Task: estimate the DFT-r2SCAN result for ordered Bi-for-Si substitution (1 per 16 Si sites) in Si (elemental silicon) (space group Fd-3m, No. 227) (electrically neutral F-43m cell of Si15Bi, shear loading along [11-2] on (111), fully relaxed apart from the imposed shear).
Answer: relative volume change at 42% shear strain -6.1 %, relative volume change at 44% shear strain -6.7 %, relative volume change at 45.5% shear strain -7.2 %, relative volume change at 46.4% shear strain -7.5 %, relative volume change at 47.2% shear strain -7.8 % and relative volume change at 49% shear strain -8.5 %

Q: What does DFT-r2SCAN give for WSi2 (tungsten silicide) (space group I4/mmm, No. 139) (C11b crystal stretched along [100] under a constant background P = −2 GPa, stress and strain given as increments from the hydrostatic state, all other stress increments relaxed to zero)?
A: The volumetric strain at a tensile strain of 1% is 0.7 %, the volumetric strain at a tensile strain of 2.5% is 1.6 %, the volumetric strain at a tensile strain of 5% is 3.3 %, the volumetric strain at a tensile strain of 7.5% is 4.9 %, the volumetric strain at a tensile strain of 10% is 6.6 % and the volumetric strain at a tensile strain of 12.5% is 8.1 %.

Task: estimate the DFT-r2SCAN result for Al2O3 (space group R-3c) (corundum-type structure, in compression along [2-1-10], other stresses relaxed).
Answer: ΔV/V0 at a compressive strain of 12% -3.7 %, ΔV/V0 at a compressive strain of 13% -3.2 % and ΔV/V0 at a compressive strain of 14% -0.4 %

Q: What does DFT-r2SCAN give for NiAl (space group Pm-3m) (under a constant hydrostatic pressure of 4 GPa, in tension along [111], other stresses relaxed, stress and strain counted from the hydrostatic state) (remark: past the first instability in r2SCAN)?
A: The volumetric strain at a tensile strain of 30% is 15.1 % and the volumetric strain at a tensile strain of 32.5% is 16.0 %.

Q: What does DFT-r2SCAN give for MoSi2 (moly disilicide) (space group I4/mmm, No. 139) (C11b structure, uniaxial strain perpendicular to (100), in-plane lattice parameters fixed) (remark: past the first instability in r2SCAN)?
A: The volumetric strain at a tensile strain of 18% is 18.0 %, the volumetric strain at a tensile strain of 21% is 21.0 % and the volumetric strain at a tensile strain of 24% is 24.0 %.

Q: What does DFT-r2SCAN give for ordered Si-for-As substitution (1 per 8 As sites) in GaAs (gallium monoarsenide) (space group F-43m, No. 216) (Ga8As7Si (F-43m), uncharged cell, stretched in the [111] direction with all other strains free to relax)?
A: The volumetric strain at a tensile strain of 15% is 10.6 %, the volumetric strain at a tensile strain of 16.6% is 12.1 %, the volumetric strain at a tensile strain of 17.5% is 13.0 %, the volumetric strain at a tensile strain of 18.8% is 14.2 % and the volumetric strain at a tensile strain of 20% is 15.5 %.

Q: What does DFT-r2SCAN give for ZnO (zinc monoxide) (space group P6_3mc, No. 186) (hexagonal wurtzite, shear plane (10-11), shear direction [-12-10], cell otherwise free to deform)?
A: The relative volume change at 21% shear strain is -2.6 %, the relative volume change at 24.5% shear strain is -3.7 %, the relative volume change at 26.4% shear strain is -4.4 %, the relative volume change at 28% shear strain is -5.0 %, the relative volume change at 28.9% shear strain is -5.5 % and the relative volume change at 29.8% shear strain is -6.0 %.

Q: What does DFT-r2SCAN give for TiAl (titanium monoaluminide) (space group P4/mmm, No. 123) (L10 structure, in tension along [001], other stresses relaxed) (remark: past the first instability in r2SCAN)?
A: The volumetric strain at a tensile strain of 20% is 9.7 %, the volumetric strain at a tensile strain of 22.5% is 11.5 %, the volumetric strain at a tensile strain of 25% is 13.2 %, the volumetric strain at a tensile strain of 27.5% is 15.1 %, the volumetric strain at a tensile strain of 30% is 16.9 % and the volumetric strain at a tensile strain of 32.5% is 18.9 %.

Task: estimate the DFT-r2SCAN result for AlN (aluminium nitride) (space group P6_3mc, No. 186) (wurtzite, uniaxial compression along [0001], all other stress components relaxed).
Answer: ΔV/V0 at a compressive strain of 0.8% -0.5 %, ΔV/V0 at a compressive strain of 2% -1.2 %, ΔV/V0 at a compressive strain of 4% -2.3 %, ΔV/V0 at a compressive strain of 6% -3.2 %, ΔV/V0 at a compressive strain of 8% -4.0 % and ΔV/V0 at a compressive strain of 8.6% -4.3 %

Q: What does DFT-r2SCAN give for SiO2 (silicon(IV) oxide) (space group P3_121, No. 152) (alpha-quartz lattice, isotropic in-plane tensile strain on (10-10), stress-free in the perpendicular direction) (remark: past the peak, where the crystal may have given way)?
A: The volumetric strain under a biaxial strain of 23% is 35.6 %.

Task: estimate the DFT-r2SCAN result for GaP (gallium monophosphide) (space group F-43m, No. 216) (tensile loading in the [111] direction, uniaxial stress state).
Answer: volumetric strain at a tensile strain of 1% 0.7 %, volumetric strain at a tensile strain of 2.5% 1.7 %, volumetric strain at a tensile strain of 5% 3.5 %, volumetric strain at a tensile strain of 7.5% 5.3 %, volumetric strain at a tensile strain of 10% 7.4 % and volumetric strain at a tensile strain of 12.5% 9.6 %

Task: estimate the DFT-r2SCAN result for InP (space group F-43m) (in compression along [100], other stresses relaxed).
Answer: ΔV/V0 at a compressive strain of 24% -8.1 %, ΔV/V0 at a compressive strain of 26% -9.1 %, ΔV/V0 at a compressive strain of 28% -10.2 % and ΔV/V0 at a compressive strain of 30% -11.3 %

Task: estimate the DFT-r2SCAN result for Nb (columbium) (space group Im-3m, No. 229) ((110)[1-11] shear loading, all other σij = 0).
Answer: relative volume change at 1.4% shear strain 0.0 %

Task: estimate the DFT-r2SCAN result for Ta (elemental tantalum) (space group Im-3m, No. 229) (uniaxial tension along [111] superimposed on a constant hydrostatic pressure of 4 GPa, other stress components relaxed, stress and strain relative to the hydrostatic state) (remark: the structure may change to another form before the highest stress; past the first instability in r2SCAN).
Answer: volumetric strain at a tensile strain of 22.5% 7.7 %, volumetric strain at a tensile strain of 25% 8.8 %, volumetric strain at a tensile strain of 27.5% 10.0 %, volumetric strain at a tensile strain of 30% 11.2 %, volumetric strain at a tensile strain of 32.5% 12.2 % and volumetric strain at a tensile strain of 35% 13.2 %

Task: estimate the DFT-r2SCAN result for CdTe (cadmium(II) telluride) (space group F-43m, No. 216) ((111)[11-2] shear loading, all other σij = 0).
Answer: relative volume change at 1.4% shear strain 0.0 %, relative volume change at 3.5% shear strain 0.0 %, relative volume change at 7% shear strain -0.2 %, relative volume change at 10.5% shear strain -0.4 %, relative volume change at 14% shear strain -0.7 % and relative volume change at 17.5% shear strain -1.1 %

Task: estimate the DFT-r2SCAN result for Si3N4 (trisilicon tetranitride) (space group P6_3/m, No. 176) (β-Si3N4 structure, uniaxial tensile stress along [0001]).
Answer: volumetric strain at a tensile strain of 26.9% 8.7 %

Q: What does DFT-r2SCAN give for Ir (iridium) (space group Fm-3m, No. 225) (tensile loading in the [100] direction, uniaxial stress state)?
A: The volumetric strain at a tensile strain of 1% is 0.4 %, the volumetric strain at a tensile strain of 2.5% is 1.2 %, the volumetric strain at a tensile strain of 5% is 2.4 %, the volumetric strain at a tensile strain of 7.5% is 3.8 % and the volumetric strain at a tensile strain of 10% is 5.0 %.

Task: estimate the DFT-r2SCAN result for GaN (gallium mononitride) (space group P6_3mc, No. 186) (WZ phase, relaxed [2-1-10] tensile test, constant P = −2 GPa, σ and ε referenced to the hydrostatic state).
Answer: volumetric strain at a tensile strain of 30% 7.4 %

Q: What does DFT-r2SCAN give for Rh (elemental rhodium) (space group Fm-3m, No. 225) (uniaxial tension along [100] superimposed on a constant hydrostatic pressure of 8 GPa, other stress components relaxed, stress and strain relative to the hydrostatic state) (remark: run without spin, though a magnetic state lies lower at the highest stress)?
A: The volumetric strain at a tensile strain of 1% is 0.4 %, the volumetric strain at a tensile strain of 2.5% is 1.0 %, the volumetric strain at a tensile strain of 5% is 2.1 %, the volumetric strain at a tensile strain of 7.5% is 3.2 % and the volumetric strain at a tensile strain of 10% is 4.4 %.

Q: What does DFT-r2SCAN give for C (carbon) (space group Fd-3m, No. 227) (tensile loading in the [110] direction, uniaxial stress state)?
A: The volumetric strain at a tensile strain of 15% is 13.1 % and the volumetric strain at a tensile strain of 17.5% is 15.2 %.

Task: estimate the DFT-r2SCAN result for TiN (titanium(III) nitride) (space group Fm-3m, No. 225) (relaxed shear on the (110) plane in the [1-10] direction at a fixed hydrostatic pressure of −2 GPa, stress and strain measured from equilibrium at that pressure) (remark: past the first instability in r2SCAN).
Answer: relative volume change at 14% shear strain 3.1 %, relative volume change at 17.5% shear strain 4.7 %, relative volume change at 21% shear strain 6.5 % and relative volume change at 24.5% shear strain 8.5 %

Q: What does DFT-r2SCAN give for SiC (carborundum) (space group F-43m, No. 216) ((111)[1-10] shear loading, all other σij = 0)?
A: The relative volume change at 21% shear strain is -1.0 %, the relative volume change at 24.5% shear strain is -1.5 %, the relative volume change at 28% shear strain is -2.1 %, the relative volume change at 31.5% shear strain is -2.7 %, the relative volume change at 35% shear strain is -3.4 % and the relative volume change at 38.5% shear strain is -4.2 %.

Task: estimate the DFT-r2SCAN result for ZrN (space group Fm-3m) (in shear on (001) along [110], other stresses relaxed).
Answer: relative volume change at 1.4% shear strain 0.0 %, relative volume change at 3.5% shear strain 0.0 %, relative volume change at 7% shear strain 0.0 %, relative volume change at 10.5% shear strain 0.0 %, relative volume change at 14% shear strain 0.0 % and relative volume change at 17.5% shear strain 0.0 %

Q: What does DFT-r2SCAN give for RuAl (ruthenium monoaluminide) (space group Pm-3m, No. 221) (uniaxial tension along [111] superimposed on a constant hydrostatic pressure of 4 GPa, other stress components relaxed, stress and strain relative to the hydrostatic state) (remark: run without spin, though a magnetic state lies lower at the highest stress; past the first instability in r2SCAN)?
A: The volumetric strain at a tensile strain of 30% is 11.7 %.